Calculated properties

r²SCAN+U run on chromium dioxide [R-3m] finished: formation enthalpy = -1.84 eV/atom [experimental value: CrO2 (P42/mnm): formation enthalpy -598 kJ/mol, or -2.066 eV/atom (298 K)]
r²SCAN run on Ni2CuGa [Fm-3m] finished: formation enthalpy = -0.24 eV/atom
r²SCAN+U run on Li2NiTiO4 [Imma] finished: formation enthalpy = -2.42 eV/atom
r²SCAN+rVV10 run on selenium dioxide [Ibam] finished: formation enthalpy = -0.73 eV/atom [experimental value: SeO2 (P42/mbc): formation enthalpy -230 kJ/mol (298 K)]
HSE06 run on bismuth indate [Pnma] finished: formation enthalpy = -1.31 eV/atom
r²SCAN+rVV10 run on CsTl4Br5 [C2/m] finished: formation enthalpy = -1.17 eV/atom
r²SCAN run on LuMoO4(OH) [C2/c] finished: formation enthalpy = -2.50 eV/atom
HSE06 run on NaMg(SO4)F [C2/c] finished: formation enthalpy = -2.29 eV/atom
GGA-PBE run on YHfNbO6 [P312] finished: formation enthalpy = -3.19 eV/atom
r²SCAN run on osmium trioxide [Pm-3m] finished: formation enthalpy = -1.05 eV/atom
r²SCAN run on YbMnB4 [Cmmm] finished: formation enthalpy = -0.61 eV/atom
r²SCAN run on Ba2Pd3Zn14 [R-3m] finished: formation enthalpy = -0.31 eV/atom